Computed values

bare tungsten(110), reaction Hf(NMe2)4 → Hf(NMe2)3* + NMe2* (Hf(NMe2)4 = tetrakis(dimethylamido)hafnium) at a full inhibitor layer of pyrrole (bound by pyrrole → C4H4N* + ½ H2; 4.7 per nm²), 1.48 nm² cell, gas at 10 Pa | transition-state theory on r2SCAN+rVV10 (remark: not checked against measurements; from a constrained structure, not a true saddle; the final products' energy is unknown; with estimated vibrations) | log10 of the net rate per site in s⁻¹ at 150 °C, for this reaction in the absence of competing ones -54.0 | log10 of the net rate per site in s⁻¹ at 250 °C, for this reaction in the absence of competing ones -45.0 | log10 of the net rate per site in s⁻¹ at 350 °C, for this reaction in the absence of competing ones -38.9
antiparallel bilayer of WS2 on MoS2 sliding from AbA BaB to AbA CbC stacking, sites lettered from the bottom, anions in capitals, strained to a common lattice | HSE06-D3(BJ) on r2SCAN+rVV10 geometries (remark: not checked against measurements) | change in the potential step ΔV = V(vacuum above) − V(vacuum below) -1.8 mV | switchable vertical polarization in 2D (half the absolute difference in areal dipole density between the two states) 0.008 pC/m
gaseous TiHCl2, name: dichlorohydridotitanium | B2GP-PLYP-D3(BJ)//ωB97X-D3(BJ) (remark: not checked against measurements; a ground state's spin is unsure) | adiabatic ionization energy 8.57 eV
tricarbonyl(1,3-cyclohexadiene)ruthenium adsorbed on amorphous HfO2 with 6.7 OH per nm², coverage 0.84 per nm², intact | r2SCAN+rVV10 (remark: one small patch, and a learned potential made the glass) | net atoms-in-molecules (Bader) charge on the adsorbate -0.03 e | VL shift upon adsorption 0.43 eV